Formula; Space group; System; Functional; Remark; Result
polar orthorhombic ZrO₂ (space group Pca2₁); -; (011) film at -3% biaxial strain, lowest unconstrained path found for polarization reversal in 32 formula units; r²SCAN+rVV10; -; "volume per cation site (TS) 33.20 Å^3; computed E_gap (at the transition state) 4.2 eV"
ZrSi2; Cmcm; Al on Si's site, the lowest of the inequivalent sites; RPBE on r²SCAN geometries; not checked against measurements; solution energy of Al relative to bulk Al and bulk Si -0.07 eV
CoCl₂(101̄4) plus one CoCl₂ unit; -; reaction Co* + 2 Cl* + PEt3(g) → CoCl2(PEt3)(g) at the added Co atom (originally bonded to 4 Cl), 1.49 nm² cell; rev-vdW-DF2//r²SCAN+rVV10; "not checked against measurements; another spin state is close in energy"; overall reaction energy per atom removed -0.30 eV
AlN; F-43m; (111) surface, 20.2 Å slab, relaxed in the 1×1 cell, cut between atomic planes 1.89 Å apart, with Al outermost on one side and N on the other, on the side cut with N outermost, for the N atom 2.34 Å below the outermost atom; r²SCAN; may depend on the slab's thickness; "out-of-plane displacement Δz from the bulk site (positive outward) -0.04 Å; in-plane displacement from the bulk position 0.00 Å; q_Bader -2.36 e; nearest N–Al separation 1.874 Å; site-resolved magnetic moment 0.07 μB"
AlCl₂(H₂O)-SbH₂ cluster model of AlSb at the second transition state of aluminum–antimony bond scission by OH⁻ in aqueous medium; -; "3 further explicit waters, etchant at 1 mol/L, hydrolysis; at this point: H transfer"; B3LYP-D4/C-PCM; -; "Al(central)–Sb(leaving) bond length 4.449 Å; modulus of the imaginary frequency ω_i 1282 1/cm"
reaction Mo(C6H6)2* → Mo(cyclo[CCHCHCHCHCH])(C6H6)* + H* on Si-terminated tetragonal MoSi2(112) precovered with 19.4 Mo per nm²; -; 1.65 nm² cell; harmonic transition-state theory on r²SCAN+rVV10//rev-vdW-DF2; "the same calculation in rev-vdW-DF2 missed its lab check on clean surfaces' barriers; the barrier may be far too high, as the path may not begin at the reactant's lowest pose; the surface itself rearranges; may be too fast, as any rise to the separated fragments isn't counted"; log10 of the reactive sticking probability at 300 °C 0.0
gaseous Sb(OEt); -; name: ethoxoantimony; G0W0@ωB97X-D3(BJ)//ωB97X-D3(BJ); not checked against measurements; "binding energy of occupied level 13, counted from the highest, with levels of like energy grouped 17.0 eV; binding energy of occupied level 14, counted from the highest, with levels of like energy grouped 17.6 eV; binding energy of occupied level 15, counted from the highest, with levels of like energy grouped 20.5 eV; binding energy of occupied level 16, counted from the highest, with levels of like energy grouped 24.1 eV; binding energy of occupied level 17, counted from the highest, with levels of like energy grouped 30.3 eV"
TiAl; P4/mmm; free-standing 1.83 nm thick (110) film, indices of the four-atom cell, 13 atomic layers, both faces Al-terminated, 300 K, current along [1-10]; r²SCAN; "not checked against measurements; magnetic here, unlike the bulk, perhaps spuriously; functionals differ widely on its moments"; "ballistic conductance normalised to width 13.6 G₀/nm; ballistic conductance per unit cross-sectional area 0.575 ×10¹⁵ S/m²; (G_bal/A)/(G_bal/A)_bulk 0.684; (σ/τ)/(σ/τ)_bulk at equal constant τ 0.645; G↑/(G↑ + G↓) in the ballistic limit (↑ = majority spin) 52 %"